Calculated properties

- trigonal ordered In0.5Ga0.5P in P3m1, neutral phosphorus-on-gallium antisite (site 1 of 3), vs. pure elements, 36 atoms/cell: PBE (remark: doubtful) E_form 2.5 eV
- rhombohedral ordered Ge1.5Si1.5N4 in R3, neutral vacancy on the germanium sublattice, vs. pure elements, 28 atoms/cell: SevenNet-l3i5 (machine-learned potential) E_form 7.9 eV
- monoclinic ordered Ba0.5Sr0.5Cd2P2 in C2/m, neutral vacancy on the cadmium sublattice (site 1 of 2), vs. pure elements, 30 atoms/cell: r2SCAN+D4 (remark: doubtful: it includes the strain energy of another functional's geometry) E_form 2.6 eV
- monoclinic ordered InAs0.6Sb0.4 in Cm, neutral vacancy on the indium sublattice (site 1 of 5), vs. pure elements, 30 atoms/cell: PBE (remark: doubtful: it includes the strain energy of another functional's geometry) E_form 1.4 eV
- monoclinic AsNb4P5Ta2 in Cm, neutral arsenic-on-phosphorus antisite (site 2 of 5), vs. pure elements, 36 atoms/cell: r2SCAN E_form 0.7 eV
- Mg14AgSb in P-6m2, neutral Sb-on-Mg antisite (next to 2 Ag and 10 Mg), 32-atom cell, from the pure elements: MACE-MPA-0 (machine-learned potential) E_form -0.3 eV
- trigonal ordered In0.5Al0.5N in P3m1, neutral interstitial copper, vs. pure elements, 36 atoms/cell: PET-OMat-S (machine-learned potential) E_form 3.4 eV
- triclinic Se5Te in P1, neutral vacancy on the selenium sublattice (site 1 of 5), 30-atom host supercell, Te-rich regime: PBEsol+D3(BJ) (remark: doubtful: it includes the strain energy of another functional's geometry) E_form 1.9 eV